[transition-state theory on ωB97M-V//r2SCAN+rVV10] a-SiO₂ slab with 4.1 surface OH per nm², bis(tert-butylimido)bis(dimethylamido)molybdenum adsorbed on a full inhibitor layer of bis(dimethylamino)dimethylsilane (bound by SiMe2(NMe2)2 + H* → SiC4H12N* + C2H7N; 2.1 per nm²), cell footprint 1.45 nm² (remark: not checked against measurements; one patch of a glass that a learned potential made; the slab has a lower form; with estimated vibrations): log10 k_des (k_des in s⁻¹) for desorption of the intact molecule at 150 °C = 10.4, log10 k_des (k_des in s⁻¹) for desorption of the intact molecule at 250 °C = 12.2
[transition-state theory on optB88-vdW//r2SCAN+rVV10] bare Ru(0001), tetrakis(dimethylamido)hafnium adsorbed on a full inhibitor layer of 1,3-dimethylimidazol-2-ylidene (bound by IMe → C5H7N2* + ½ H2; 3.8 per nm²), 1.57 nm² cell (remark: not checked against measurements; with estimated vibrations): log10 k_des (k_des in s⁻¹) for desorption of the intact molecule at 150 °C = 10.0, log10 k_des (k_des in s⁻¹) for desorption of the intact molecule at 250 °C = 11.8, log10 k_des (k_des in s⁻¹) for desorption of the intact molecule at 350 °C = 12.9
[transition-state theory on ωB97M-V//r2SCAN+rVV10] amorphous Si₃N₄ with surface densities of 4.3 NH₂ and 4.3 NH per nm², tricarbonyl(trimethylenemethane)ruthenium adsorbed on a full inhibitor layer of benzoic acid (bound by PhCOOH + NH2* → C7H5O2* + NH3; 4.3 per nm²), less one molecule per cell,, cell footprint 1.16 nm² (remark: not checked against measurements; one patch of a glass that a learned potential made; the slab has a lower form; with estimated vibrations): log10 k_des (k_des in s⁻¹) for desorption of the intact molecule at 150 °C = 11.1, log10 k_des (k_des in s⁻¹) for desorption of the intact molecule at 250 °C = 12.4
[transition-state theory on rev-vdW-DF2//r2SCAN+rVV10] amorphous HfO₂ surface with 6.7 OH groups per nm² following the reaction MoOCl₄ → MoOCl₃* + Cl*, H2 adsorbed, cell footprint 1.19 nm² (remark: not checked against measurements; one patch of a glass that a learned potential made; the precursor's own reaction is doubtful; the reference surface relaxed to a lower form): log10 k_des (k_des in s⁻¹) for desorption of the intact molecule at 150 °C = 12.0, log10 k_des (k_des in s⁻¹) for desorption of the intact molecule at 250 °C = 11.9, log10 k_des (k_des in s⁻¹) for desorption of the intact molecule at 350 °C = 11.8, log10 k_des (k_des in s⁻¹) for desorption of the intact molecule at 450 °C = 11.7